Simulation summary

crystal & symmetry & case & method & remark & VBM depth below vacuum [eV] \\
\hline
Mo4Se5S3 & Cm & sheet, 1 layer & r²SCAN+D3(BJ) & doubtful & 5.64 \\